Simulation summary

crystal	system	theory	remark	result
Ru(0001) surface with a 1/4 ML p(2×2) oxygen adlayer in hcp hollow sites	surface Ru atom (bonded to 9 Ru, and to I of the adsorbate; 1.2 Å below the adsorbate-free surface's top heavy atom) beside intact adsorbed EtI, adsorbed at a surface density of 0.99 × 10¹⁴ per cm²	PBEsol ΔSCF on r2SCAN+rVV10 geometries	its lab check passed, but had no case like this	binding energy Eb of the ruthenium 3d5/2 level with respect to the Fermi energy after calibration to one experimental line 279.64 eV; Ru 3d5/2 binding energy shift relative to the substrate peak -0.35 eV
clean RuAl(110) slab	surface Ru atom (bonded to 6 Al and 4 Ru, and to C and Al of the adsorbate; 0.2 Å above the adsorbate-free surface's top heavy atom) beside reacted AlMe2Cl (split into C2H6Al (on Ru) and Cl (on Al and Ru)), adsorbed at a surface density of 1.00 × 10¹⁴ per cm²	PBEsol ΔSCF on r2SCAN+rVV10 geometries	its lab check passed, but had no case like this; its calibration, in a metal, may not carry over; other products may be lower	binding energy Eb of the ruthenium 3d5/2 level with respect to the Fermi energy after calibration to one experimental line 278.89 eV